Calculated properties

crystal  space group  system  theory  remark  result
rutile VO2  P42/mnm  (101) surface, 9.5 Å film  GGA-PBEsol  -  density of states within about 0.2 eV of the Fermi level 0.373 states/eV per atom; spin polarisation near the Fermi level 88.58 %; largest spin moment on one atom 1.119 μB
rhombohedral MgLu2Ni9  R3m, #160  -  GGA-PBEsol  -  density of states within about 0.4 eV of the Fermi level 1.019 states/eV per atom; spin polarisation near the Fermi level -16.10 %; shear modulus (Hill average) 71.68 GPa; Young's modulus (Hill average) 187.0 GPa; elastic constant C11 258.7 GPa; elastic constant C12 118.5 GPa
ScBi2Se2S2Cl  Cm  -  DFT-LDA  doubtful: it includes the strain energy of another functional's geometry  formation energy -1.09 eV/atom
TaMoS3Se  R3m  neutral Se-on-S antisite (site 2 of 3), 24-atom cell  vdW-DF3-opt1  doubtful: the cells may differ in a second way, such as a distortion that only some of them made, so their differences needn't come from the stated change  density of states within about 0.4 eV of the Fermi level 0.358 states/eV per atom
monoclinic Cd5Zn3Se8  Cm, #8  Zn_{i}^{×} defect, 32-site supercell, all Δμ = 0 relative to the elemental phases  SCAN+rVV10  doubtful: it includes the strain energy of another functional's geometry  formation energy 1.89 eV
BiF3  Pnma  (100) surface, 13.0 Å film  r²SCAN+D4  -  electron affinity 2.68 eV
Ru6CoCuAl8  P4/mmm  neutral Ru vacancy (site 1 of 4), 32-atom cell  N12  -  density of states within about 0.4 eV of the Fermi level 0.572 states/eV per atom
monoclinic W3S5Te  Cm, #8  -  rev-vdW-DF2  -  volume 19.5 Å³/atom
monoclinic KInGe2O6  C2/c, #15  -  DFT-LDA  -  calculated smallest direct gap 2.508 eV
orthorhombic Zr2TiSiO8  Cmm2, #35  Bi_{Zr} defect (site 1 of 2), on 1 of 8 sublattice sites  HSE06 hybrid DFT  -  lattice constant a 6.513 Å; lattice constant b 6.555 Å; lattice constant c 6.127 Å; mean distance from the doped site to its 6 nearest neighbours 2.176 Å; change in volume per atom 1.024 %
Ti3Cr3CN5  P3m1  -  GGA-PBEsol  not the ground state  density of states within about 0.4 eV of the Fermi level 0.632 states/eV per atom; spin polarisation near the Fermi level 31.90 %; largest spin moment on one atom 2.003 μB
Ti3Mo13  Amm2  V substituting for Mo (site 6 of 7), 1 in 26  vdW-DF3-opt2  -  density of states within about 0.4 eV of the Fermi level 0.662 states/eV per atom